First-principles data

trigonal Al$_2$CaCd$_2$Mg [P$\bar{3}$m1]; SevenNet-0 (machine-learned potential); elastic tensor component C$_{44}$ 13.33 GPa; Poisson's ratio (Hill) 0.340; longitudinal wave velocity of the polycrystalline aggregate 4.061 km/s; shear sound speed (polycrystalline) 2.002 km/s; elastic Debye temperature θ$_D$ 237.4 K
rhombohedral B$_6$P [R$\bar{3}$m]; PBEsol; formation energy -0.29 eV/atom; vs expt.: formation enthalpy = -129.7 kJ/mol (298 K, from white phosphorus; uncertainty up to 25 kcal/mol; assumed Debye temperature used, vapour equilibrium)
cubic O$_6$Pb$_2$SnTi [Fm$\bar{3}$m]; mBJ; average electron effective mass 0.39 mₑ
monoclinic GeSi$_5$Ti$_3$ [C2], under uniaxial strain of -1.5% in the [100] direction; CHGNet 0.3.0 (machine-learned potential); average volume per atom 14.5 Å^3/atom
Pd5PbAs [P4/mmm], -2.4% biaxial strain in the (001) plane, other dimensions held; LDA (remark: doubtful); DOS near E$_F$ (about ±0.2 eV) 0.366 states/eV per atom; strain energy E$_s$ 24.31 meV per atom
rhombohedral Be$_2$CdS$_2$Se [R3m]; PET-OMAD-S (machine-learned potential); lowest zone-center optical phonon frequency (negative if imaginary) 53.83 1/cm
monoclinic SeSn$_2$Te [Cm], +1% [100] uniaxial strain, lateral dimensions fixed; MS0; theoretical E$_g$ 0.27 eV
trigonal S$_4$Te$_2$Zr$_3$ [P3m1], 3 GPa; rev-vdW-DF2; DOS near E$_F$ (about ±0.2 eV) 0.282 states/eV per atom
LaAuSeSO8 [P3m1]; r2SCAN; average electron effective mass 0.61 mₑ
orthorhombic CO$_3$Pb [Pmmn], using the BaCO$_3$ cell parameters; LAK (remark: doubtful); average electron effective mass 1.10 mₑ
tetragonal Ag$_2$MgMoSe$_4$ [I$\bar{4}$]; HSE06 (remark: not the ground state); formation energy -0.48 eV/atom
monoclinic MnO$_6$Sr$_2$W [P2$_1$/c], +0.8% biaxial strain parallel to (100); PBEsol0 (remark: not the ground state); magnetic moment per atom 0.50 Bohr magnetons per atom
rhombohedral Ca$_4$CdPb$_2$ [R$\bar{3}$m]; PET-MAD-S 1.6 (machine-learned potential); Hill shear modulus 23.47 GPa; VRH-averaged elastic modulus E 56.98 GPa; elastic tensor component C$_{11}$ 65.06 GPa; elastic tensor component C$_{12}$ 18.24 GPa; elastic tensor component C$_{13}$ 16.14 GPa; elastic tensor component C$_{33}$ 67.42 GPa
monoclinic SnReS2Se2 [C2/m, no. 12]; LDA (remark: doubtful: differences from other cells or methods may come from unequal k-meshes, smearings or other settings); largest single-site spin moment (m$_{max}$) 0.586 μB
trigonal C$_2$Hf$_3$ [P$\bar{3}$m1]; RPA@r2SCAN; formation energy -0.84 eV/atom
Al7P2Bi3Sb2 [Cm]; OFR2 (remark: doubtful: it includes the strain energy of another functional's geometry); formation energy -0.19 eV/atom
CrRu5 [Cmmm]; PBEsol; D$_{calc}$ 11.79 g/cm^3; mean nearest-neighbor separation 2.631 Å; unit cell dimension a 3.740 Å; lattice parameter b 11.23 Å; unit-cell parameter c 3.738 Å; average Ru-site bond length (12 nearest neighbors) 2.647 Å
orthorhombic FO$_2$Pt [C222$_1$]; HSE03+SOC (remark: doubtful: it relaxed to a cell whose proportions differ from the given one's by over 8%); theoretical E$_g$ 0.00 eV
tetragonal HfO$_4$Zr [P4/nmm]; SevenNet-0 (machine-learned potential); average volume per atom 11.1 Å^3/atom
rhombohedral MgS$_4$Sc$_2$ [R$\bar{3}$m], using the MgAl$_2$S$_4$ cell parameters; r2SCAN+D3(BJ); directionally averaged hole effective mass (harmonic mean) 1.012 mₑ
RbMg4PAs2 [P4/mmm], on the lattice of CsMg4PAs2; r2SCAN; elastic tensor component C$_{33}$ 38.99 GPa; elastic tensor component C$_{44}$ 4.27 GPa; Poisson's ratio (Hill) 0.263
tetragonal OPt$_2$Zr$_2$ [P4/mmm]; LDA; compression modulus 214 GPa
monoclinic MoS$_4$Se$_2$Sn$_2$ [C2/m], +1% biaxial strain parallel to (001); PBEsol+DMFT; long-time d-shell moment in the paramagnet (maximum over sites) 1.431 μB; maximum equal-time d-shell moment 2.194 μB
SrPt4Sn [F-43m]; PET-OMAD-S (machine-learned potential); average volume per atom 18.6 Å^3/atom